DFT results

Calculations on Ta2WAl [P4/mmm, No. 123] with r2SCAN yield an E_f of -0.15 eV atom⁻¹.
Calculations on Bi2I5Br [P1, No. 1] with PET-OMAD-S+D3(BJ) (machine-learned potential) yield an E_f of -0.85 eV atom⁻¹.
With HSE06, we obtain for Tl2Pb2Se3 [C2/m, No. 12] an E_f of -0.50 eV atom⁻¹.
With BEEF-vdW, we obtain for In4GaAsSb4 [Imm2, No. 44] (remark: doubtful: it includes the strain energy of another functional's geometry) an E_f of -0.11 eV atom⁻¹.
With HSE06, we obtain for Au2Cu3 [R-3m, No. 166] (remark: doubtful: it includes the strain energy of another functional's geometry) an E_f of 0.04 eV atom⁻¹.
With LDA, we obtain for Mg2YNi [Cmcm, No. 63] (remark: doubtful: it includes the strain energy of another functional's geometry) an E_f of -0.23 eV atom⁻¹.
Calculations on Bi3AsSe2 [C2/c, No. 15] with HSE06 (remark: doubtful: it includes the strain energy of another functional's geometry) yield an E_f of -0.07 eV atom⁻¹.
With PBEsol, we obtain for La3IrAu [Cmcm, No. 63] an E_f of -0.63 eV atom⁻¹.
Calculations on Mo4S6TeSe [P1, No. 1] with r2SCAN+D3(BJ) yield an E_f of -0.91 eV atom⁻¹.
With PBEsol, we obtain for Ta4NbW11 [P-4m2, No. 115] an E_f of -0.09 eV atom⁻¹.
With HSE06+D3(BJ), we obtain for LaAuSTe [R-3m, No. 166] (remark: doubtful: it includes the strain energy of another functional's geometry) an E_f of -1.38 eV atom⁻¹.
With r2SCAN+rVV10, we obtain for FeOsAl4 [Pmc21] (remark: doubtful: it includes the strain energy of another functional's geometry) an E_f of -0.34 eV atom⁻¹.
Calculations on LaHfNbN3 [P21/m, No. 11] with PBEsol yield an E_f of -1.58 eV atom⁻¹.
With LDA, we obtain for Rb2AgCl7 [C2/m, No. 12] (remark: doubtful: it includes the strain energy of another functional's geometry) an E_f of -1.13 eV atom⁻¹.
Calculations on Sn2TiTe6 [P-31m, No. 162] with LDA (remark: doubtful: it includes the strain energy of another functional's geometry) yield an E_f of -0.26 eV atom⁻¹.
With r2SCAN, we obtain for Cs2PtF4Br2 [I4/mmm, No. 139] an E_f of -2.02 eV atom⁻¹.
With SG4, we obtain for Sc4P2SeS [C2/c, No. 15] (remark: doubtful: it includes the strain energy of another functional's geometry) an E_f of -1.72 eV atom⁻¹.
Calculations on Hf4C3 [R-3m, No. 166] with OFR2 (remark: doubtful: it includes the strain energy of another functional's geometry) yield an E_f of -1.00 eV atom⁻¹.
Calculations on a sheet of In2Po5 [C2/m] (1 layer) with LDA yield an E_f of -0.03 eV atom⁻¹.
Calculations on Cs2LiCdF6 [Fm-3m, No. 225] with SevenNet-0 (machine-learned potential) yield an E_f of -2.34 eV atom⁻¹.
Calculations on IrCo5Al6 [Cmmm, No. 65] with r2SCAN yield an E_f of -0.62 eV atom⁻¹.
Calculations on HfZrMn3Ge4 [Fmm2, No. 42] with r2SCAN (remark: doubtful: it includes the strain energy of another functional's geometry) yield an E_f of -0.38 eV atom⁻¹.
With HSE06, we obtain for MgCuZn2Se4 [I-42m] (remark: doubtful: it includes the strain energy of another functional's geometry) an E_f of -0.74 eV atom⁻¹.
With LDA, we obtain for Ti8Ir2Ga [C2/m, No. 12] (remark: doubtful: it includes the strain energy of another functional's geometry) an E_f of -0.48 eV atom⁻¹.
With PBEsol, we obtain for TaAlCu4 [F-43m, No. 216] an E_f of 0.05 eV atom⁻¹.
Calculations on Ge3Si6C [R3m, No. 160] with optPBE-vdW (remark: doubtful: it includes the strain energy of another functional's geometry) yield an E_f of 0.23 eV atom⁻¹.
Calculations on Y3ZnAg2 [P-3m1, No. 164] with r2SCAN yield an E_f of -0.37 eV atom⁻¹.
Calculations on HfTi3C2As2 [P3m1, No. 156] with PET-MAD-S 1.6 (machine-learned potential) yield an E_f of -1.10 eV atom⁻¹.
Calculations on PbFe2HfO6 [Amm2] with HSE06 (remark: not the ground state) yield an E_f of -2.01 eV atom⁻¹.
With BEEF-vdW, we obtain for Au8Ag3Ga2 [Cmmm, No. 65] (remark: doubtful: it includes the strain energy of another functional's geometry) an E_f of 0.00 eV atom⁻¹.
Calculations on Ru2CuAl3 [Pmma, No. 51] with PET-OMAD-S (machine-learned potential) yield an E_f of -0.55 eV atom⁻¹.
Calculations on Zr3Ti3Sn2Pb [P-62m, No. 189] with HSE06 yield an E_f of -0.42 eV atom⁻¹.